DFT results

At the PBE0-D3(BJ)//ωB97X-D3(BJ) level, the gas-phase ion-pair formation e⁻ + InMe(NMe2) → InMe⁻ + NMe2⁺ (rearranged) + e⁻ (remark: not checked against measurements) shows a thermochemical threshold at 0 K of 6.69 eV. At the PBEsol on r²SCAN geometries level, the La_W defect in W (space group Pm-3n) (the lowest of the inequivalent sites) (remark: not checked against measurements) shows a heat of solution of La from bulk lanthanum of 4.42 eV. At the PBEsol on r²SCAN geometries level, one impact of a neutral 25 eV C atom on clean monoclinic HfO2(-111) surface (incident along the normal, on a line that passes 0.80 Å from O 1.2 Å below the top and 1.59 Å from Hf 1.2 Å below the top, slab at 0 K, at the moment of the greatest force on the projectile) (remark: not checked against measurements; one trajectory, not a mean) shows an E_pot relative to the resting slab plus the isolated projectile of 8.12 eV. According to PBE0-D3(BJ) on r²SCAN+rVV10 geometries, the reaction Ta-O + H2S → Ta-SH + H-O of one molecule with one Ta-O bond in amorphous Ta2O5 (at the bond with the lowest transition state found) (remark: barely checked against measurements; a learned potential made the glass; probably about 0.2 eV too low, to judge by coupled cluster on molecules; the search is unsure in glasses with a metal; not counting bonds whose product is barely a minimum; the attacked bond doesn't fully break; a higher saddle may lie on the way; includes the molecule's move from another atom, where it may react more easily) has a barrier height from the molecule's lowest-energy configuration adjacent to the bond of 0.72 eV. According to rev-vdW-DF2, F migration toward the surface in the Ni-terminated δ-Ni2Si(100) slab (axes b < a < c, 1.9 F atoms/nm², from its most stable site up to 2.15 Å deep to that on the surface) (remark: not checked against measurements; the saddle leads to a state with a displaced host atom) has an effective barrier for the overall process, ZPE not included of 0.39 eV. At the HSE06 hybrid DFT level, an Al vacancy near the interface of SiO2 on the polar faces of Al0.25Ga0.75N (1.4 Å into the Al0.25Ga0.75N from interface 2, the N face, (000-1), of Al0.25Ga0.75N against SiO2, at a site bonded to 4 N) (remark: one site in one model; this method missed its lab check) shows an A_iso(14N) of the atom with the highest spin population, q = -1 of 18.3 MHz. According to rev-vdW-DF2, atomic H adsorbed on Ru/Si-terminated CsCl-type RuSi(110) precovered with 2.1 tmm per nm² (0.97 nm² cell, tmm: trimethylenemethane) has a net adsorbate charge (Bader partitioning of the electron density) of -0.19 e, a ΔΦ_ads of 0.02 eV and an upper end of the adsorbate's harmonic vibrational spectrum of 1828 cm-1. According to HSE06 at r²SCAN's lattice, Cl_O-Si_Al in sapphire (Al2O3) (charge 0, C1 symmetry, atom: the defect's Si, with 3 O as neighbours) has an Einstein wavenumber ν̃_E in the stiffest direction with the remaining atoms held fixed of 559 cm-1. According to ωB97X-D3(BJ), MoO2F2 + BCl3 → MoO2ClF + BCl2F (gas-phase ligand exchange) has a molar reaction entropy ΔrS at T = 298 K and p = 1 bar of 15.1 J/(mol K) and a zero-point energy correction to the reaction enthalpy of 1.6 kJ mol⁻¹. At the HSE06 hybrid DFT level, the Os_C defect in cubic diamond (C) (charge -1, spin 1/2, about C3v symmetry) shows a total carbon spin population of 0.71 electrons and a total osmium spin population of 0.29 electrons. At the ωB97M-V//ωB97X-D3(BJ) level, the gas-phase dissociation ZrF4(NCMe)⁻ (rearranged) → ZrF3(NCMe) + F⁻ (NCMe: acetonitrile) (remark: not checked against measurements; the ion may have a lower form) shows a D(0 K) of 3.70 eV. At the RPBE level, Te diffusion along the Σ5(310)[001] STGB in fcc Rh (remark: the same calculation in r2SCAN missed its lab check) shows a segregation energy relative to the most stable site in bulk Rh (negative = favourable) of -0.96 eV. At the rev-vdW-DF2 level, Rh(CH2CHCH2)(CO)* dissociating into Rh(CH2CHCH2)* and CO* on Si-terminated RhSi (MnP type) (011) (indexed with b < a < c) precovered with 15.2 Si per square nanometre (1.58 nm² cell) (remark: the surface itself rearranges) shows a Rh-C separation at the saddle point for the dissociating bond of 2.56 Å, a rigid-slab imaginary frequency at the first-order saddle point, given as a positive number of 111 cm-1, a net QTAIM charge on the adsorbate in the transition state of -1.87 e and a ZPVE correction to the forward barrier height of -0.03 eV. At the HSE06 hybrid DFT level, N_O-Y_Zr in ZrSiO4 (space group I4_1/amd) (charge 0, spin 1, about Cs symmetry, nucleus: N with 1 Si at 1.78 Å, 1 Zr at 2.26 Å and 1 Y at 2.69 Å, part of the defect and with the most spin) shows a smallest-magnitude principal value of the ¹⁴N hyperfine tensor of -22.6 MHz, an intermediate-magnitude principal value of the ¹⁴N hyperfine tensor of 38.9 MHz, a largest-magnitude principal component of the nitrogen-14 hyperfine interaction of 41.4 MHz and a core contribution to A_iso(¹⁴N) of -41.4 MHz. According to PBEsol ΔSCF on r²SCAN+rVV10 geometries, a C atom (in C4H10GaO3; bonded to 2 H, O and C) of the adsorbed product of the step O-GaEt2* + O3 → O-GaEt(OOOEt)* (earlier: GaEt3 binds at O-H and loses Et as C2H6) on silanol-terminated SiO2 (α-cristobalite, (101) face) with 4.9 single ≡Si–OH sites per nm² (coverage 0.61 per nm²) (remark: not checked against measurements; the product may have lower forms) has a C 1s XPS chemical shift vs. C bonded to 3 H and one C in gaseous TEGa of 0.98 eV. According to harmonic transition-state theory on r²SCAN+rVV10//rev-vdW-DF2, the dissociation of adsorbed N2H4 into adsorbed NH2NH and H on C2H5-precovered Ru(10-15) (5.9 C2H5 per nm²) (1.35 nm² cell) (remark: the same calculation in rev-vdW-DF2 missed its lab check on clean surfaces' barriers; the layer rearranges into a lower form than its reference; the layer rearranges into a higher form than its reference, and a lower one may exist; the layer has a lower arrangement that the search missed; the barrier may be too high, as the path starts above the reactants' lowest state; the search may have missed a lower arrangement of the layer) has a log10 of the reverse rate coefficient in s⁻¹ per surface site at 300 °C, for unit coverages of the reacting species of 0.1. At the r2SCAN meta-GGA level, interstitial N near the interface of HfO2/SiO2 on Si(001) (model 2) (0.3 Å into the amorphous SiO2 from interface 3, the second interface of SiO2 with HfO2, bonded to 1 Hf + 1 O + 1 Si at charge 0, bonded to 1 O + 2 Si at charge -1, Fermi level at the VBM of Si, against N2 molecules) (remark: one site in one model; its depth differs with its charge; not checked against measurements) shows a formation energy of the defect with charge q = -1 of 2.83 eV. At the HSE06-D3(BJ) on r²SCAN+rVV10 geometries level, a bilayer of GaSe-type GaInSe2 (Se-Ga-In-Se from the bottom) on SnSe2 in AbC CbbC stacking (sites lettered from the bottom, anions in capitals, strained to a common lattice) (remark: not checked against measurements) shows a potential step (top vacuum minus bottom vacuum) of -245.5 mV. According to r2SCAN meta-GGA, a Si dangling bond (backed by two N and one O) with added Br near the interface of Si4O5N2 on Si(001) (1.9 Å into the amorphous Si4O5N2 from interface 1) (remark: one site in one model; the site was built around H, so may be tight; a lower structure may be missing; not checked against measurements) has a passivation reaction energy ΔEr (products minus reactants, Br2 molecules as the atom reservoir, EF at mid-gap of Si) of -2.25 eV and a reaction energy for passivation by HBr with release of 1/2 H2 (EF at Si mid-gap, negative = exothermic) of -1.71 eV. According to r²SCAN+rVV10, the removal of one surface atom as SiS(g) on CoSi2(111) with Si–Co–Si trilayer termination and 8.2 S atoms nm⁻² adsorbed on the initially clean surface (1.10 nm² cell) (remark: not checked against measurements; a rebuilt layer, which a real surface needn't reach; an upper bound) has an energy of removal at the most favourable site found, using surface ligands where any are needed of 3.79 eV. At the harmonic transition-state theory on optB88-vdW//rev-vdW-DF2 level, the bond scission of adsorbed CH3C that gives CH2C* and H* on iridium (100) (remark: the same calculation in rev-vdW-DF2 missed its lab check on barriers) shows a log10 k_fwd (s⁻¹) at 200 °C of 4.2, a log10 k_fwd (s⁻¹) at 300 °C of 5.7, a log10 k_fwd (s⁻¹) at 400 °C of 6.7 and a log10 of the reverse rate coefficient in s⁻¹ per surface site at 300 °C, for unit coverages of the reacting species of 6.7. According to r²SCAN+rVV10, GaN(10-10) carrying 8.1 × 10¹⁴ HCl cm⁻² on a termination of one OH per top Ga and one H per top N (0.99 nm² cell) (remark: a rebuilt layer, which a real surface needn't reach) has a vacuum-referenced VBM of the slab's upper half of -8.16 eV and an E_CBM − E_vac for the slab's top half of -5.30 eV. According to DFT-LDA, the 8-formula-unit BaTiO3 perovskite supercell with 2 Sr substituted for Ba and 2 Zr for Ti (one quasi-random cell, stress-free, space group Cm, pseudocubic axes a ≤ b ≤ c) (remark: not checked against measurements; the cell is polar, so this may be a frozen ferroelectric's response; its symmetry isn't settled; includes local shifts around the defects) has a P_ionic from formal oxidation states of 20.6 μC/cm2. At the PBEsol ΔSCF on HSE06 geometries level, an O atom (bonded to 1 H at 1.01 Å, 2 In at 2.12 to 2.19 Å and 1 W at 2.37 Å; bonded to the added H and W; 6.0 Å into the amorphous InGaZnO4 from the other interface) at W on Ga's site with added H (charge +3; spin moment 1 μB; 6.8 Å into the amorphous InGaZnO4 from the interface) in a stack of amorphous SiO2 on amorphous InGaZnO4 (remark: atoms' shifts narrowly missed their lab check; one small model of the interface; includes a wider rearrangement of the stack; an unsure alignment) shows an initial-state term of the O 1s XPS chemical shift, measured from the mean peak position within the amorphous InGaZnO4 layer of the model without the defect of 1.31 eV and an O 1s final-state shift, referenced to the mean peak position in the interior of the pristine amorphous InGaZnO4 of 0.37 eV. According to r2SCAN meta-GGA, a Zn atom (bonded to 4 O; 2.87 Å from the defect) at interstitial H (charge -1; as a hydroxyl; nearest metals Zn at 2.5 Å, Ga at 2.5 Å, Ga at 2.6 Å, Zn at 2.9 Å and Ga at 3.1 Å) in amorphous In-Ga-Zn oxide (In:Ga:Zn = 1:2:1) (remark: such values missed their lab check; a learned potential made the glass; it may ionize in a larger cell; metals trap two of the electrons, and in HSE06 such forms are almost never as stable as charge +1; includes a lasting rearrangement of the glass) has a nuclear quadrupole coupling constant C_Q of ⁶⁷Zn of -9.7 MHz and a η (EFG) of 0.66. According to HSE06 hybrid DFT, a Ga vacancy near the interface of Si3N4 on polar Al0.25Ga0.75N (3.2 Å into the Al0.25Ga0.75N from interface 1, the metal face, (0001), of Al0.25Ga0.75N against Si3N4, at a site bonded to 4 N, Fermi level at the VBM of Al0.25Ga0.75N, against α-Ga) (remark: one site in one model; a broken-symmetry spin state; a hybrid's energy for a metal is a doubtful reference; not checked against measurements) has a formation energy of the defect with charge q = +1 of 6.44 eV. According to PBEsol on r²SCAN geometries, V on Ni's site in amorphous Ni50Ta50 (mean over sites) (remark: not checked against measurements; a learned potential made the glass; only 1 site gave a value; sites were chosen for an easy hop of the host's atom) has a ΔE‡ for the hop into a neighboring Ni vacancy of 2.22 eV. At the rev-vdW-DF2 level, the formation of HiPr-amd* and HCOO* from iPr-amd* and HCOOH* on the Co(0001) facet (HiPr-amd: N,N'-diisopropylacetamidine, iPr-amd: N,N'-diisopropylacetamidinate) (remark: not checked against measurements) shows a reaction energy at infinite separation of the adsorbed species of -0.49 eV. At the optB88-vdW//rev-vdW-DF2 level, the elementary step CH2CHCH2* → CH2CCH2* + H* on the Si-terminated (111) surface of NiSi2 at a preadsorbed Si coverage of 2.6 nm⁻² (1.15 nm² cell) (remark: the same calculation in rev-vdW-DF2 missed its lab check on clean surfaces' barriers; the surface itself rearranges) shows an activation barrier relative to the adsorbed reactant of 1.63 eV, a reverse activation energy relative to the separately adsorbed products of 1.62 eV and a coverage-induced shift of the transition-state energy from its clean-surface value, both relative to the gas phase of 0.41 eV. At the ωB97X-D3(BJ) level, the reactant complex of the gas-phase ligand exchange BCl3 + Si(CH3)3(N(CH3)2) → BCl2N(CH3)2 + SiCl(CH3)3 (singlet) shows a silicon–chlorine distance for the bond that the reaction forms of 3.29 Å and a Si-Cl Mayer bond order (bond formed by the reaction) of 0.06. At the PBEsol ΔSCF on r²SCAN+rVV10 geometries level, a surface Ti atom (bonded to 5 O, and to Br of the adsorbate; 2.4 Å below the adsorbate-free surface's top heavy atom) beside reacted HBr (split into Br (on Ti) and H (on O)) on chlorinated rutile TiO2(110), with 2.6 terminal Cl and 2.6 bridging Cl per nm² (coverage 0.87 per nm²) (remark: its lab check passed, but had no case like this; the substrate's Ti line converged slowly; other products may be lower; less sure, as electrons probably drifted into a level that the hole pulls down; less sure for a transition metal in a compound) shows a Ti 2p3/2 relative binding energy (substrate line set to zero) of -0.10 eV. At the harmonic transition-state theory on RPBE//rev-vdW-DF2 level, the reaction MoO2Cl2* + B* → MoO2Cl* + BCl* on Mo(110) precovered with 23.2 B per nm² (1.12 nm² cell) (remark: the barrier may be far too high, as the path may not begin at the reactant's lowest pose; may be too fast, as any rise to the separated fragments isn't counted) shows a log10 of the forward rate coefficient in s⁻¹ per surface site at 200 °C, for unit coverages of the reactants of -0.3, a log10 of the forward rate coefficient in s⁻¹ per surface site at 300 °C, for unit coverages of the reactants of 2.0 and a log10 of the forward rate coefficient in s⁻¹ per surface site at 400 °C, for unit coverages of the reactants of 3.5.